InBN2 (P-3m1); LDA (remark: without LO-TO splitting); highest phonon wavenumber at q = 0 (without LO–TO splitting): 1514 cm⁻¹
Hf4CO (I41md); GGA-PBEsol; ΔE_f: -1.25 eV per atom
Fe6Cu3PdNi2 (P4/mmm); BLYP (remark: doubtful: it includes the strain energy of another functional's geometry); ΔE_f: 0.10 eV per atom
HgAsP (C2), -3.6% uniaxial strain along [010], other dimensions held; GGA-PBEsol (remark: doubtful); ΔE vs. the undeformed cell: 10.99 meV atom⁻¹
Ca2Sr2Sb2Se (I4/mmm); r²SCAN; m_e*: 0.30 mₑ
MnWB (P4/mbm); PBEsol+SOC (remark: doubtful); net spin moment: 0.30 μB per atom
Y4SeO2 (R-3m), +1% biaxial strain in the (11-20) plane; HSE; average volume per atom: 19.7 A^3/atom
Al6NP4As (P3m1), under 8 GPa; PBEsol+D3(BJ); calculated energy band gap: 0.24 eV
Ga3Fe7 (C2/m); MACE-MPA-0 (machine-learned potential); lowest optical-branch frequency at the BZ center (negative for an imaginary mode): 82.38 cm⁻¹
Cd4BeMgS6 (Cm), lattice fixed to that of MgBeHg4S6; r²SCAN; calculated energy band gap: 2.29 eV
MgCa2AsN (P4/mmm); r2SCAN+SOC; ΔE_f: -1.16 eV per atom
Ta2HfTe6 (C2/m), under 3 GPa; LDA; D(E) averaged from about 0.2 eV below to about 0.2 eV above E_F: 0.549 states/eV per atom
Pd5Ti3 (P4/mmm), under 20 GPa; vdW-DF3-opt1; average volume per atom: 13.9 A^3/atom
VSiO2 (R-3m); r²SCAN; average volume per atom: 9.6 A^3/atom
Ti5C3P2 (R-3m); PET-OMAD-S (machine-learned potential); arithmetic mean of the Voigt and Reuss shear moduli: 128.5 GPa; Young's modulus E in the Hill approximation: 316.2 GPa; elastic modulus C11: 315.5 GPa; elastic modulus C12: 113.1 GPa; elastic modulus C13: 138.5 GPa; elastic modulus C33: 355.4 GPa
CuCo4Ru2 (R3m); PBEsol+DMFT; largest long-lived d-shell local moment in the paramagnetic state: 0.869 μ_B; largest instantaneous d-shell moment m_inst: 1.650 μ_B; quasiparticle mass renormalization: 1.952